First-principles data

r2SCAN with semicore states gives an In atom (bonded to 6 O at 2.09 to 2.49 Å) in InGaZnO4 in a low-density amorphous state at 5.53 g/cm³ (melt-quench model no. 1, without defects) (remark: such values missed their lab check, which had only other elements; a learned potential made the glass) a C_Q (e²qQ/h) of ¹¹⁵In of -256 MHz.

transition-state theory on rev-vdW-DF2//r2SCAN+rVV10 predicts that the reaction Ru(C6H6)(chd) → Ru(chd)* + C6H6* (Ru(C6H6)(chd) = (benzene)(1,3-cyclohexadiene)ruthenium) on bare Ru(0001) (1.01 nm² cell, gas at 10 Pa) (remark: this method missed its lab check on sticking probabilities; a higher saddle may lie on the way; crowded by its periodic images; the adsorbed molecule has a nearly broken bond; the product can fall back, so it assumes a further step that takes 1 s; the saddle covers only part of the step; with estimated vibrations) has a common logarithm of the net per-site reaction rate in s⁻¹ at 150 °C, competition from other reactions ignored of 3.0, a common logarithm of the net per-site reaction rate in s⁻¹ at 250 °C, competition from other reactions ignored of 3.3, a common logarithm of the net per-site reaction rate in s⁻¹ at 350 °C, competition from other reactions ignored of 3.0 and a common logarithm of the net per-site reaction rate in s⁻¹ at 450 °C, competition from other reactions ignored of 2.8.

PBEsol ΔSCF on r2SCAN+rVV10 geometries predicts that a C atom (in a molecule with no bond to the surface; bonded to 2 H, O and C; C-O 1.44 Å, C-C 1.51 Å) of intact adsorbed (3-aminopropyl)triethoxysilane on amorphous SiO2 with 4.1 OH groups/nm² (θ = 0.69 nm⁻²) (remark: its lab check passed, but had no case like this; one small patch, and a learned potential made the glass; the surface is metastable, as it has a lower form) has a C 1s binding energy (referenced to the vacuum level of the adsorbate-free surface, calibrated to one measured line) of 291.82 eV.

HSE06 (partly with r2SCAN force constants) + T-matrix and Boltzmann transport gives P on O's site in monoclinic HfO2 (P21/c) (threefold O site, charge +5, P relaxed off the site, like an interstitial beside a vacancy, no free-carrier scattering, 1e20 defects/cm³, averaged over directions) (remark: the same calculation in r2SCAN missed its lab check on dopants that give free carriers; the defect's scattering is probably a little low; the host's anharmonic force constants fit less well than usual) a relative reduction in κph (300 K) of 32 % and an extra thermal resistivity at T = 300 K of 37 m K/kW.